First-principles data

Calculations on melt-quenched amorphous 63.2HfO<sub>2</sub>·33.2ZrO<sub>2</sub>·3.6Y<sub>2</sub>O<sub>3</sub> with r²SCAN (remark: a learned potential made the glass) yield an ε(0) of 20.336.
With r²SCAN, we obtain for melt-quenched amorphous 54.5SnO<sub>2</sub>·21.2Al<sub>2</sub>O<sub>3</sub>·24.2ZnO (remark: a learned potential made the glass) an ε(0) of 12.684.
With r²SCAN, we obtain for melt-quenched amorphous Hf<sub>0.91</sub>Zr<sub>0.09</sub>O<sub>0.878</sub>N<sub>0.748</sub> (remark: a learned potential made the glass) an ε(0) of 23.418.
Calculations on melt-quenched amorphous Si<sub>77</sub>N<sub>13</sub>H<sub>10</sub> (density 2.228 g/cm³) with r²SCAN (remark: a learned potential made the glass) yield an ε(0) of 12.105.
Calculations on melt-quenched amorphous 86Ta<sub>2</sub>O<sub>5</sub>·14Bi<sub>2</sub>O<sub>3</sub> with r²SCAN (remark: a learned potential made the glass) yield an ε(0) of 19.417.
With r²SCAN, we obtain for amorphous Hf40Zr35Ta25 oxide (remark: a learned potential made the glass) an ε(0) of 21.210.
Calculations on melt-quenched amorphous (ZrO<sub>2</sub>)<sub>0.63</sub>(HfO<sub>2</sub>)<sub>0.37</sub> with r²SCAN (remark: a learned potential made the glass) yield an ε(0) of 22.099.
Calculations on melt-quenched amorphous As<sub>15</sub>Sb<sub>6</sub>Se<sub>17</sub>S<sub>62</sub> with r²SCAN (remark: a learned potential made the glass) yield an ε(0) of 9.825.
With r²SCAN, we obtain for melt-quenched amorphous 30.7Al<sub>2</sub>O<sub>3</sub>·48.4HfO<sub>2</sub>·20.9SiO<sub>2</sub> (remark: a learned potential made the glass) an ε(0) of 11.624.
Calculations on melt-quenched amorphous Ge<sub>30</sub>Se<sub>35</sub>S<sub>35</sub> with r²SCAN (remark: a learned potential made the glass) yield an ε(0) of 6.549.
With r²SCAN, we obtain for melt-quenched amorphous 32.6Al<sub>2</sub>O<sub>3</sub>·22.5B<sub>2</sub>O<sub>3</sub>·26.4CaO·18.6SiO<sub>2</sub> (remark: a learned potential made the glass) an ε(0) of 6.953.
With r²SCAN, we obtain for melt-quenched amorphous 32.8B<sub>2</sub>O<sub>3</sub>·50.7SiO<sub>2</sub>·16.4Na<sub>2</sub>O (remark: a learned potential made the glass) an ε(0) of 4.535.